According to r2SCAN, quasi-harmonic to first order, Ca2OsH6 (Fm-3m) has a direction-averaged linear expansion coefficient αL(300 K) computed with the r2SCAN functional of 16.9 10⁻⁶/K, a r2SCAN-calculated mean Grüneisen constant at 300 K of 1.53 and a thermal pressure coefficient αK_T at 300 K calculated with r²SCAN of 2.96 MPa/K. At the r2SCAN level, the (121) surface of orthorhombic LaInO3 (Pnma) shows a surface energy per unit area of 1.16 J/m^2. At the r2SCAN level, Hf6RuGa2 (P-62m) shows a K0 of 128 GPa. According to HSE06, Mg8ZnN6 (Fmmm) has a calculated min. direct gap of 1.76 eV. At the r2SCAN level, the (001) surface of stannite Cu2BeSnS4 shows an ionization potential of 4.85 eV. According to G0W0@HSE06 with spin-orbit coupling, CaSb2Te4 (R-3m) has an E_inv (G0W0, negative for inverted bands) of 0.69 eV and a classification margin from one-shot GW of 0.69 eV. According to r2SCAN+rVV10, the (331) surface of MgAgBi (F-43m) has a surface energy per unit area of 0.76 J/m^2. At the r2SCAN level, Sc4AsS3 (R-3m) shows a mean atomic volume of 18.4 Å^3/atom. According to r2SCAN+rVV10, Ga8SbAs7 (F-43m) has a theoretical density of 5.38 g/cm³, a ΔE vs. competing phases of 19 meV per atom and an E_coh of 3.42 eV atom⁻¹. According to r2SCAN, Be2Sn2As3P (C2) has a mean atomic volume of 21.6 Å^3/atom. According to r2SCAN+rVV10, Nd2MoTe4O14 (P-1) has a K0 of 48 GPa. At the r2SCAN level, the (100) surface of YPtSb (F-43m) (remark: may be polar) shows a surface energy per unit area of 1.27 J/m^2. At the r2SCAN+rVV10 level, Ag2HgSnTe3S (Cm) shows a calculated VBM–CBM gap of 0.22 eV. According to GW (G0W0@r2SCAN), wolframite-type InNbO4 has a calculated VBM–CBM gap of 5.05 eV. According to r2SCAN, the (11-22) surface of AlGeP (P3m1) has a surface energy per unit area of 1.08 J/m^2. At the G0W0@HSE06 with spin-orbit coupling level, Ba2Sr2Bi2O (I4/mmm) shows an E_inv (G0W0, negative for inverted bands) of 0.85 eV and a classification margin from one-shot GW of 0.85 eV.